crystal & space group & functional & result \\
\hline
Dy1 Li1 Sn1 & P6₃mc & r²SCAN & orbital-resolved DOS at EF for Dy 5d (eV⁻¹ per Dy atom) 0.41; orbital-resolved DOS at EF for Sn 5s (eV⁻¹ per Sn atom) 0.002; orbital-resolved DOS at EF for Sn 5p (eV⁻¹ per Sn atom) 0.082 \\
Bi1 Ir4 La2 Sb3 & P-4m2 & r²SCAN & orbital-resolved DOS at EF for Sb 5p (eV⁻¹ per Sb atom) 0.33 \\
Ga3 La2 Pd4 Sn1 & P-4m2 & r²SCAN & orbital-resolved DOS at EF for Sn 5p (eV⁻¹ per Sn atom) 0.35 \\
LaCoZn2Ga & P4/mmm & r²SCAN & orbital-resolved DOS at EF for La 5d (eV⁻¹ per La atom) 0.63; orbital-resolved DOS at EF for La 4f (eV⁻¹ per La atom) 0.050; orbital-resolved DOS at EF for Co 3d (eV⁻¹ per Co atom) 0.51; orbital-resolved DOS at EF for Zn 3d (eV⁻¹ per Zn atom) 0.009; orbital-resolved DOS at EF for Ga 4s (eV⁻¹ per Ga atom) 0.004; orbital-resolved DOS at EF for Ga 4p (eV⁻¹ per Ga atom) 0.20 \\